Simulation summary

* InGaZnO₄ (amorphous), O atom (bonded to 3 In and 1 Ga at 1.89 to 2.50 Å), defect-free, quenched sample 7: LAK on r²SCAN geometries (remark: such values missed their lab check; a learned potential made the glass) quadrupole coupling C_Q of ¹⁷O -3.92 MHz